Calculated properties

According to DFT (r2SCAN), a nearest-neighbor H_i–Si_Ga pair in GaN (charge 0, atom: N with 1 Si at 1.82 Å and 3 Ga at 1.95 to 2.02 Å, 1.8 Å from the defect) has a ground-state Bader charge of N of -1.82 e and a defect-induced change in the Bader charge on nitrogen of -0.21 e.

According to r2SCAN on r2SCAN+rVV10 geometries, a surface N atom (bonded to 2 H and Si, and to B of the adsorbate; donating 2 H bonds to N; 0.1 Å below the adsorbate-free surface's top heavy atom) beside intact adsorbed BCl3 on Si3N4(0001) (β phase, NH2: 6.0 nm⁻², NH: 6.0 nm⁻²) (coverage 0.67 per nm²) has a ground-state Bader charge of N of -1.76 e and a net Bader charge of the core-ionized nitrogen atom, core-hole charge included of -1.54 e.

At the DFT (r2SCAN) level, an N atom (bonded to 5 Ti at 1.89 to 2.33 Å and 1 Al at 2.28 Å; bonded to the added Al; 0.3 Å into the electrode from the electrode's outer plane) at Al on N's site (in the electrode's outer plane) in a stack of O-enriched TiN(001)/monoclinic HfO2(010)/TiN(001) heterostructure (O excess of 7.5 nm⁻²) (remark: one small model of the interface; includes a wider rearrangement of the stack; atoms move off their sites) shows a ground-state Bader charge of N of -1.76 e.

According to r2SCAN on r2SCAN+rVV10 geometries, an N atom (bonded to 2 C and Si, and to Ti of the surface) of intact adsorbed SiMe3(NMe2) on bare TiN(100) (coverage 0.86 per nm²) (remark: the hole is probably overscreened in this small cell) has a net Bader charge of the core-ionized nitrogen atom, core-hole charge included of -1.31 e and an increase in the adsorbate's Bader electron population with the core hole (an overestimate of the charge transfer) of 0.41.